[PET-OMAD-S (machine-learned potential)] Sc2BN3 [C2/m]: bulk modulus B = 134 GPa
[SevenNet-0 (machine-learned potential)] monoclinic ordered Sn0.5Si0.5O2 [C2, monoclinic], (100) plane strained biaxially by +1.5%: average volume per atom = 18.8 A^3/atom
[SevenNet-l3i5 (machine-learned potential)] tetragonal ordered Rb0.5K0.5ZnF3 [P4/mmm, tetragonal]: elastic modulus C44 = 33.25 GPa, VRH Poisson's ratio = 0.289, longitudinal acoustic velocity (polycrystalline average) = 5.215 km/s, transverse acoustic velocity vT in polycrystalline form = 2.841 km/s, Debye temperature from elastic constants = 388.2 K
[MACE-MPA-0 (machine-learned potential)] cubic intermetallic InSn3 [Fm-3m, cubic], [111] axis strained uniaxially by +0.8%: average volume per atom = 27.5 A^3/atom
[GFN1-xTB (tight binding)] tetragonal VSi5C6 [P-4m2, tetragonal]: average volume per atom = 11.2 A^3/atom
[DFT (PBE)] HfTiGe2Si2 [C2]: electronic DOS in a window of about ±0.2 eV centered on the Fermi energy = 0.351 states/eV per atom
[EAM (force field)] orthorhombic ordered W0.5Mo0.5 [Cmme, orthorhombic], (001) plane strained biaxially by +0.8%: minimum optical phonon frequency ω_min at the Γ point (imaginary modes negative) = 103.5 1/cm
[DFT (PBEsol)] cubic NaSbP2 [Fd-3m, cubic]: average volume per atom = 47.5 A^3/atom